First-principles data

[DFT (r2SCAN)] Ti6FeRh [I4/mmm]: Re εr at 633 nm wavelength = 1.3, imaginary part of the dielectric function at 633 nm = 27
[hybrid DFT (HSE06)] HgPoI [C2/m]: calculated energy band gap = 0.8 eV
[hybrid DFT (HSE06)] Sn3SeS3 [Cmcm]: calculated electronic band gap Eg with SOC included = 0.00 eV
[DFT (r2SCAN)] ScFeGa [Imma]: principal EFG component Vzz at the Ga site = 6.57 ×10²¹ V/m², asymmetry parameter of the electric field gradient at Ga = 0.42, absolute value of the nuclear quadrupole coupling constant of gallium = 27.2 MHz, highest nuclear quadrupole resonance frequency of gallium = 14.0 MHz
[hybrid DFT (HSE06)] CsPdUS3 [Cmcm]: calculated minimum direct band gap = 1.24 eV
[r²SCAN+rVV10] C11H12OS2 [P-1]: ∂Eg/∂p = -147 meV/GPa, calculated hydrostatic deformation potential of the gap (dE_g/dlnV) = 1.53 eV, calculated change in the smallest direct energy gap per unit volumetric strain = 1.39 eV, bulk modulus = 10.4 GPa
[DFT (r2SCAN)] CeCrS3 [Pnma]: principal EFG component Vzz at the Cr site = -2.48 ×10²¹ V/m², asymmetry parameter of the electric field gradient at Cr = 0.54, absolute value of the nuclear quadrupole coupling constant of chromium = 8.99 MHz, highest nuclear quadrupole resonance frequency of chromium = 4.71 MHz
[DFT (r2SCAN)] Zr2Cu5Zn5 [Pmmm]: L* value = 79, a* coordinate in CIELAB color space = 6, b* coordinate in CIELAB colour space = 10, C* = 11